Task: estimate the HSE12 result for CdI2-type hafnium disulfide (-1% uniaxial strain along [0001]).
Answer: theoretical band gap 2.19 eV
Experimentally, HfS2 (P-3m1) has a band gap of 1.96 eV (n-type).

Task: estimate the SevenNet-0 (machine-learned potential) result for Sr3Zn2Sn2 (Immm) (remark: without LO-TO splitting).
Answer: highest optical phonon frequency at Γ 150 cm-1